DFT results

Formula; Symmetry; Theory; Result
distrontium cerate (Sr2CeO4); #55; hybrid DFT (HSE06); computed E_g^dir 4.27 eV
LuBeCrO4; #62; hybrid DFT (HSE06); "computed E_g^dir 5.04 eV; computed E_g^SOC 5.02 eV"
Cs2WO3(SeO3); #62; hybrid DFT (HSE06); "computed E_g^dir 4.89 eV; computed E_g^SOC 4.74 eV; density 5.20 g/cm^3; energy above the convex hull of competing phases 7 meV atom⁻¹"
WB2S4; P63/mmc; hybrid DFT (HSE06); "computed E_g^dir 2.65 eV; computed E_g^SOC 2.01 eV"
LuHfPt2SnBi; P-4m2; hybrid DFT (HSE06); computed E_g^dir 0.73 eV
Li2TaNbIr2Ga2; #160; hybrid DFT (HSE06); "computed E_g^dir 1.38 eV; computed E_g^SOC 1.19 eV"
MgZn2N2; #12; hybrid DFT (HSE06); "computed E_g^dir 0.98 eV; density 4.79 g/cm^3; energy above the convex hull of competing phases 58 meV atom⁻¹"
mercury titanate (HgTiO3); #148; hybrid DFT (HSE06); "computed E_g^dir 3.04 eV; density 8.01 g/cm^3; energy above the convex hull of competing phases 68 meV atom⁻¹"